Calculated properties

Within r²SCAN+rVV10//rev-vdW-DF2, the surface reaction CH3CHC(O)CHCHCHC(ads) + O(ads) → CH2CHC(O)CHCHCHC(ads) + OH(ads) on Rh(111) (remark: not checked against measurements; the slab's lower magnetic state isn't used) is found to have a ΔE_rxn (species adsorbed separately) of 0.05 eV.
an interstitial H2 molecule in amorphous InGaZnO4 (cooled at 3 K/ps) (mean over sites beside voids, Fermi level at the conduction band minimum, against H2 gas) was studied in r2SCAN (remark: a learned potential made the glass; not checked against measurements), where its formation energy of the 0 charge state without dissociation of H2 equals 0.18 eV.
Within PBEsol ΔSCF on r²SCAN geometries, C on Al's site next to Ge on Al's site in α-Al2O3 [R-3c] (charge +2, atom: Ge with 6 O at 1.87 to 1.93 Å, part of the defect) (remark: such values missed their lab check) is found to have a Ge 2p core-level shift with respect to Ge_Al in the +1 charge state of -0.35 eV.
Within r²SCAN molecular dynamics, one impact of a neutral 35 eV Ar atom on bromine-terminated silicon (100) in the 2×1 reconstruction (one Br at each end of every dimer) (incident along the normal, aimed at a point 0.1 Å from the highest Si atom, on a line that passes 0.77 Å from Br 2.1 Å above the top and 0.10 Å from Si at the top, slab at 0 K, depths below the host's highest atom, negative above it) (remark: one trajectory, not a mean) is found to have a projectile depth in the 32.4 fs snapshot of -2.93 angstrom, a projectile depth in the 41 fs snapshot of -2.85 angstrom, a projectile depth in the 69.5 fs snapshot of -3.53 angstrom, a projectile depth in the 82.8 fs snapshot of -4.03 angstrom, a projectile depth in the 95.6 fs snapshot of -4.51 angstrom and a projectile depth in the 122.6 fs snapshot of -5.53 angstrom.
Within r²SCAN+rVV10, the reaction Si-N + H2O → Si-OH + H-N of one molecule with one Si-N bond in amorphous Hf2Si2O5N2 (at one 1.69 Å bond picked as typical, with the attacked Si bonded to 2 O and 2 N, and the leaving N to 3 Si at angles of 120° and 151° to the bond, in the product) (remark: a learned potential made the glass; other bonds change too; the attacked bond doesn't fully break) is found to have a q_Bader(attacked Si) of 3.19 e, a net atomic charge of the leaving N from Bader analysis of -2.01 e, a net atomic charge of the molecule's O from Bader analysis of -1.48 e and a q_Bader(transferred H) of 0.43 e.
Within r²SCAN+rVV10//rev-vdW-DF2, the splitting of surface-bound MoCl5 into adsorbed MoCl4 and one chlorine adatom on the silicon-terminated (112) face of tetragonal MoSi2 precovered with 7.3 hydrogen atoms per square nanometer (cell cross-section 1.24 nm^2) (remark: the same calculation in rev-vdW-DF2 missed its lab check on clean surfaces' barriers; the layer rearranges into a higher form than its reference, and a lower one may exist; it may split as it lands; the surface itself rearranges) is found to have an activation energy from the adsorbed reactant of 0.79 eV.
A surface Ir atom (bonded to 9 Ir, and to Cl of the adsorbate; level with the adsorbate-free surface's top heavy atom; one of 6 alike) beside reacted Cl2 (split into 2 × Cl (on Ir)) on clean Ir(111) surface (0.98 nm⁻² coverage) was studied in r²SCAN on r²SCAN+rVV10 geometries (remark: other products may be lower), where its Bader charge on Ir in the ground state equals 0.04 e, its Bader charge on Ir in the core-hole state, including the charge of the hole equals -0.11 e and its max–min spread in initial-state Ir 4f7/2 chemical shifts among like atoms equals 0.09 eV.
Within ωB97M-V/SMD//B3LYP-D4, the aqueous cleavage of the Sn-O bond of Sn(OH)3-OSn(OH)2CH3 (a cluster model of a tin-oxo resist) by water (hydrolysis in pure H₂O, 3 explicit waters in addition to the reactants) (remark: this method missed its lab check; the change with temperature is unreliable; the metal has fewer neighbors than in many solids, so may react far more easily than its film; the metal may hold too few waters; ωB97M-V's barriers on metals are below measured ones; forms with a further bridge, which can be much lower, were left out) is found to have a Gibbs energy of activation at 80 °C taken as the largest increase from the reactants or any preceding minimum of 41.6 kJ mol⁻¹, a common logarithm of the transition-state theory (TST) rate per bond per second in pure water at 80 °C of 6.7, a Gibbs energy of activation at 160 °C taken as the largest increase from the reactants or any preceding minimum of 43.0 kJ mol⁻¹ and a common logarithm of the transition-state theory (TST) rate per bond per second in pure water at 160 °C of 7.8.
Within r2SCAN, the B_Si–N_O complex in alpha-quartz silicon(IV) oxide [P3_221] (charge +1, C1 symmetry, local vibrational mode: the 2nd highest of 3) (remark: its lab check passed, but had no case like this; may lie within the host's longitudinal optical band) is found to have a Δω_harm (¹¹B→¹⁰B at defect B) of 19.9 cm⁻¹ and a harmonic ¹⁴N → ¹⁵N isotope shift for the defect N atom of -2.2 cm⁻¹.
Within r²SCAN+rVV10//rev-vdW-DF2, the reaction Al(N(CH3)2)3* + Ni(tmeda)Cl2* → Al(N(CH3)2)3Cl* + Ni(tmeda)Cl* on Al/Ni-terminated NiAl(110) (tmeda: tetramethylethylenediamine) (remark: the same calculation in rev-vdW-DF2 missed its lab check; only an estimate, as no saddle converged) is found to have a ΔE‡ from the separately adsorbed reactants of 0.77 eV.
the gas-phase reaction CI4 → CI3 + I was studied in PBE0-D3(BJ), where its reaction enthalpy for bond cleavage at 298 K equals 142.8 kJ mol⁻¹ and its reaction entropy change at 298 K, 1 bar equals 153 J/(mol K).
Within DD-RSH-CAM, the Br_O defect in ordered Hf0.5Zr0.5O2 [P-1] (at the 2i position of the ordered alloy, a site surrounded by 1 Hf, 2 Zr and 1 O atoms at 2.20 Å on average) (remark: a lower state may be missing; the carriers may be the host's own; a charge may not be stable; a further charge may be stable; this method missed its lab check) is found to have a lowest value of q among the stable charge states of -1 e.
an O vacancy near the interface of SiO2 on polar 4H-SiC surfaces (5.2 Å into the amorphous SiO2 from interface 1, the Si face, (0001), of 4H-SiC against SiO2, total charge 0, reaction: Si-Si + H2O → Si-OH + H-Si) was studied in RPBE (remark: one path at one site in one model; not checked against measurements), where its initial-state energy on the reaction path, measured from the bare neutral site and isolated H2O equals 0.51 eV, its saddle-point energy relative to the neutral site and H2O at infinite separation equals 1.96 eV and its energy of the final state with respect to the neutral site plus free H2O equals -0.83 eV.
Within ωB97X-D3(BJ), the MoO2Cl2 + SiH2Cl2 → MoH(O)2Cl + SiHCl3 ligand-exchange transition state in the gas phase (on the S = 0 spin surface) is found to have a forming Si–Cl bond length of 2.33 angstrom and a Mayer bond order between the bond-forming Si and Cl atoms of 0.64.
Within r²SCAN+rVV10, perovskite-type SrTiO3 in which lanthanum replaces 1 of the strontium atoms and aluminum replaces 1 of the titanium atoms in 4 formula units (energetically most favorable arrangement found, (110) epilayer at 0% biaxial strain, P1 space group, pseudocubic frame with a ≤ b) (remark: this method missed its lab check; for one orientation of the dopants; the cell is polar, so this may be a frozen ferroelectric's response; its symmetry isn't settled; r2SCAN+rVV10 missed a lab check of how strain shifts anatase's soft mode; omits the quantum motion that keeps real SrTiO3 non-polar) is found to have a frequency of the soft mode polarized along a of 89 cm⁻¹, a soft-mode frequency along the b axis of 26 cm⁻¹, a soft-mode frequency ωs in the c direction of 174 cm⁻¹, a fraction of the a-axis ionic permittivity due to the soft mode of 0.16, a fractional soft-mode contribution to ε_ion along b of 0.31 and a soft-mode fraction of the ionic dielectric tensor component ε_ion,cc of 0.47.
The reaction HfI4 → HfI3* + I* at a full inhibitor layer of trimethoxy(propyl)silane (bound by Si(nPr)(OMe)3 → SiC5H13O2* + CH2O* + ½ H2; 2.0 per nm²) on clean W(110) surface (simulation cell cross-section 1.48 nm²) was studied in rev-vdW-DF2//r²SCAN+rVV10 (remark: not checked against measurements; from a constrained structure, not a true saddle; the inhibitors move aside, over an unknown barrier), where its ΔETS (vs. separated reactants) equals -0.27 eV, its surface reaction barrier starting from the adsorbed state equals 0.38 eV and its shift of the transition-state energy by the inhibitor, inhibited less uninhibited surface, each at its best site equals 4.43 eV.
Within r²SCAN+rVV10, the short-circuited CoSi2(111)/wz-Al0.75Sc0.25N(0001)/CoSi2(111) heterostructure with each electrode terminated by its Si plane (8 cation planes thick, ordered alloy with zigzag chains of the rarer cation, fluorite-type CoSi2 strained to fit the film, abrupt single-domain model, at the interface that the polarization points away from) (remark: not checked against measurements; an electrode reconstructed) is found to have a N_contacts/A for Sc(film)–Co(electrode) of 2.8 per nm², a minimum Sc(film)–Co(electrode) interatomic distance d_min of 2.98 angstrom and a mean contact distance d(Sc_film–Co_electrode) of 2.98 angstrom.
The initial uptake of RuO4 after the inhibitor 1,2,4-triazole (100 Pa; a full layer wherever it stays) on bare ruthenium(0001) versus amorphous SiO2, OH coverage 4.1 nm⁻² (precursor partial pressure 10 Pa) was studied in transition-state theory on r²SCAN+rVV10 (no better than guessing on published processes) (remark: this method missed its lab check on sticking probabilities; first steps on ideal surfaces, not a film's selectivity; one patch of a glass that a learned potential made; the limits are for a further step that takes 1 s or no time; the slab has a lower form; this approach missed its lab check on selectivity; uptake on Ru(0001) may be too high), where its log10 uptake-rate ratio, Ru(0001) over SiO2, at 150 °C (lower bound) equals 11.3, its log10 uptake-rate ratio, Ru(0001) over SiO2, at 250 °C (lower bound) equals 10.0, its log10 uptake-rate ratio, Ru(0001) over SiO2, at 350 °C (lower bound) equals 9.1, its upper end of the range of log10(rate on Ru(0001) / rate on SiO2) for uptake at 150 °C equals 23.4, its upper end of the range of log10(rate on Ru(0001) / rate on SiO2) for uptake at 250 °C equals 22.0 and its upper end of the range of log10(rate on Ru(0001) / rate on SiO2) for uptake at 350 °C equals 21.1.
gas-phase CO elimination from RhH(CO)⁻ yielding RhH⁻ was studied in ωB97M-V//ωB97X-D3(BJ) (remark: not checked against measurements), where its dissociation energy at 0 K equals 2.29 eV.
Within transition-state theory on r²SCAN+rVV10, the etch step (*N)3SiF + HF(g) + H2O(g) → (*N)2SiF2 + *NH + H2O(g) (HF breaking the Si-N back bond, with H2O as the proton's relay) on a-Si3N4 with coverages of 4.3 nm⁻² for F and 4.3 nm⁻² for NH (fourfold-coordinated Si, initially 1.58 Å from F and 1.73/1.77/1.80 Å from its N neighbors, 1.77 Å bond dissociates, 1.16 nm² simulation cell) (remark: this method missed its lab check on barriers; its edge-sharing tetrahedra may be unusually reactive; one patch of a glass that a learned potential made; one site of one small amorphous model; the surface is metastable, as it has a lower form) is found to have a log10(k/s⁻¹) for barrier crossing from the adsorbed state at 25 °C of -6.8, a log10(k/s⁻¹) for barrier crossing from the adsorbed state at 250 °C of 0.9 and a log10(k/s⁻¹) for barrier crossing from the adsorbed state at 600 °C of 5.1.
Within transition-state theory on r²SCAN-D4//PBE0-D3(BJ), the gas-phase reaction TeH(SH) → Te + H2S (remark: not checked against measurements; the products need a change of spin) is found to have a common logarithm of the unimolecular rate coefficient in the high-pressure limit (s⁻¹), 200 °C of -1.2, a common logarithm of the unimolecular rate coefficient in the high-pressure limit (s⁻¹), 300 °C of 1.3 and a common logarithm of the unimolecular rate coefficient in the high-pressure limit (s⁻¹), 400 °C of 3.0.
a peroxo defect of charge +2 arising from hole self-trapping in noncrystalline In-Zn oxide (In:Zn molar ratio 1:1) (on atoms within a few Å of an O site at the top of the valence band, originally bonded to Zn at 1.95 Å, Zn at 1.97 Å, Zn at 2.16 Å, In at 2.17 Å, Fermi level at the conduction band minimum, against the perfect film) was studied in HISS (remark: a learned potential made the glass; not checked against measurements, and a related check on crystals missed; one site in one model), where its defect formation energy, q = +2 equals 2.56 eV.
Carbon hopping between interstitial positions in trinickel aluminide [Pm-3m] was studied in r²SCAN+rVV10 + harmonic transition-state theory on rescaled r²SCAN geometries and vibrations (remark: not checked against measurements; run without spin, though r2SCAN would give the crystal moments), where its common logarithm of the diffusion constant in m² s⁻¹ at 100 °C equals -44.0, its common logarithm of the diffusion constant in m² s⁻¹ at 400 °C equals -26.7, its common logarithm of the diffusion constant in m² s⁻¹ at 800 °C equals -18.7, its effective activation energy of diffusivity, −kB d(ln D)/d(1/T), at 400 °C equals 2.87 eV and its log₁₀ of the diffusivity prefactor in m²/s at 400 °C equals -5.2.
polar orthorhombic (Pca21) Hf0.5Zr0.5O2 with La on 12.5% of the cation sites and compensating vacancies on 3.12% of the O sites ((001) film at +2% biaxial strain, one quasi-random Hf14Zr14La4O62 cell) was studied in r²SCAN+rVV10 (remark: the polar phase is strongly distorted), where its Q_Bader(La), mean equals 2.16 e, its Q_Bader(Hf), mean equals 2.73 e, its Q_Bader(Zr), mean equals 2.67 e and its Q_Bader(O), mean equals -1.36 e.
P21/c-phase HfO2 doped with tin (6.25% of cations) and containing uncompensated oxygen vacancies (3.12% of oxygen sites) (zero stress, one Hf30Sn2O62 special quasirandom structure (SQS)) was studied in r²SCAN+rVV10, where its effective coordination number of Sn equals 4.0, its mean bond length around Sn equals 2.195 angstrom, its effective coordination number of Hf equals 6.6, its mean bond length around Hf equals 2.122 angstrom, its effective coordination number of O equals 3.4 and its mean bond length around O equals 2.124 angstrom.
Within CCSD(T)//ωB97X-D3(BJ), O⁻ formation from gaseous OsO2Cl2 by electron-induced ion-pair dissociation, leaving OsOCl2⁺ (remark: not checked against measurements; some of this molecule's thresholds have a large triples correction) is found to have a thermodynamic threshold (T = 0 K) of 12.53 eV.
The reaction Si2H6(g) → Si2H5* + H* (dissociative adsorption) at the two atoms of one dimer (bare Ge and bare Ge) on clean Si(001)-(2×1) whose top two atomic layers are Ge (periodic surface cell, 2.36 nm²) was studied in transition-state theory on rev-vdW-DF2//r²SCAN+rVV10 (remark: r2SCAN+rVV10 missed its lab check on barriers), where its log10(k/s⁻¹) from the adsorbed state at 800 °C equals 9.2 and its log10(k/s⁻¹) from the adsorbed state at 1000 °C equals 9.6.
Within rev-vdW-DF2, the dissociation of adsorbed Mo(C2H5)Cl3 into adsorbed Mo(C2H4)Cl3 and H on Mo(110) is found to have a breaking C-H bond distance at the TS of 1.53 angstrom, a ν‡ (magnitude of the imaginary frequency, fixed slab) of 963 cm⁻¹, a transition-state net Bader charge of the adsorbate of -1.78 e and a ZPE correction to the forward barrier of -0.19 eV.
an N vacancy in the near-interface region of Si3N4 on polar-face GaN (5.3 Å into the amorphous Si3N4 from interface 2, the N face, (000-1), of GaN against Si3N4, total charge +2, reaction: H in the N vacancy → the vacancy + H on a nearby anion) was studied in r2SCAN (remark: one path at one site in one model; a route with other bond changes is lower; not checked against measurements), where its Ea,fwd equals 2.35 eV and its reverse reaction barrier equals 1.87 eV.
Within LDA, Ruddlesden-Popper Sr5Ti4O13 ((001) film at +1% biaxial strain, space group Cmc21, the ideal Ruddlesden-Popper cell's axes a ≤ b, single domain at 0 K and fixed strain) (remark: the same calculation in r2SCAN+rVV10 missed its lab check; functionals disagree on how polar it is; the cell is polar, so this may be a frozen ferroelectric's response; its symmetry isn't settled) is found to have a smallest principal value of the zero-frequency dielectric tensor of 40.2, an intermediate principal value of the static permittivity tensor of 345 and a largest principal static dielectric constant of 392.
Within r²SCAN-D4//ωB97X-D3(BJ), the gas-phase dissociative ionization e⁻ + NEtMe2 → (CH3)2NCHCH3⁺ + H + 2 e⁻ (parent molecule: ethyldimethylamine) is found to have a thermodynamic threshold (T = 0 K) of 8.87 eV.
polar Pca2₁ ZrO2 containing Cr on 12.5% of cation sites together with compensating O-site vacancies on 3.12% of O sites (0 GPa, Zr28Cr4O62 quasirandom supercell, single configuration, single domain, 1-axis on the long axis, 3-axis on the polarization vector as defined from cubic fluorite) was studied in LDA (remark: not checked against measurements), where its piezoelectric strain constant d33 equals -2.3 pm/V, its piezoelectric strain constant d31 equals 1.4 pm/V, its piezoelectric strain constant d32 equals -3.5 pm/V, its piezoelectric strain constant d15 equals 0.4 pm/V, its piezoelectric strain constant d24 equals 10.7 pm/V and its clamped-film piezoelectric coefficient d33,f along c equals -3.19 pm/V.